Computed values

At the RPBE//rev-vdW-DF2 level, the surface reaction CH3OH_ads → CH3_ads + OH_ads on Mo(110) with a F precoverage of 10.7 × 10¹⁴ atoms/cm² (1.12 nm² cell) (remark: the layer has a lower arrangement that the search missed; counts from the reactant's rearranged layer; the top may be too high, as its layer is in a higher form than the reactant's) shows a reverse activation barrier from the separately adsorbed products of 2.59 eV and an energy of the transition state less that on the clean surface, both relative to the gas of 0.29 eV.